Task: estimate the r²SCAN+U result for CuMn2F6 (Pbcn).
Answer: formation energy -2.6 eV/atom

Q: What does r2SCAN meta-GGA give for MgRhIr2 (Imm2)?
A: The formation energy is -0.3 eV/atom.

Task: estimate the r2SCAN meta-GGA result for Cu2PdTi6 (#139).
Answer: formation energy -0.2 eV/atom

Task: estimate the r²SCAN+rVV10 result for AgPmSb2 (#129).
Answer: formation energy -0.8 eV/atom